Simulation summary

With HSE06-D3//r2SCAN+rVV10, we obtain for O2 adsorbed on amorphous SiO2 with 4.1 OH per nm² (coverage 0.69 per nm², intact) (remark: the same calculation in r2SCAN+rVV10 missed its lab check; one small patch, and a learned potential made the glass; the surface is metastable, as it has a lower form) an electronic adsorption energy ΔE_ads, exothermic negative of -0.17 eV.
With rev-vdW-DF2, we obtain for H2O* on CO-precovered Rh(111), 9.9 CO nm⁻² (supercell area of 1.01 nm²) (remark: this method missed its lab check on clean surfaces) an adsorbate binding energy (negative = attractive) of -0.78 eV and a change in adsorbate binding energy from the clean surface (positive = weakened, negative = strengthened) of -0.27 eV.
With r2SCAN+rVV10, we obtain for TaF5 adsorbate on NH2/NH-terminated β-Si3N4(0001) (6.0 NH2 nm⁻², 6.0 NH nm⁻²) (molecularly adsorbed at 0.67 per nm²) (remark: not checked against measurements; counts from the monomer, though the vapour can be largely dimers) an electronic adsorption energy ΔE_ads, exothermic negative of -1.90 eV.
With rev-vdW-DF2, we obtain for MoOI2 adsorbed on Mo(110) precovered with 14.3 Si per nm² (1.12 nm² cell) (remark: this method missed its lab check on clean surfaces; the surface itself rearranges) an adsorbate binding energy (negative = attractive) of -3.77 eV.